| compound | space group | functional | result |
|---|---|---|---|
| Ni₂Pd₂PtCoFe₆ | Cm | BLYP | electronic DOS in a window of about ±0.4 eV centered on the Fermi energy 0.853 states/eV per atom; spin polarisation near the Fermi level -39.86 %; maximum spin magnetic moment on a single atom 2.726 μB |
| L10 HgPd | - | DFT-PBE | electronic DOS in a window of about ±0.4 eV centered on the Fermi energy 0.297 states/eV per atom |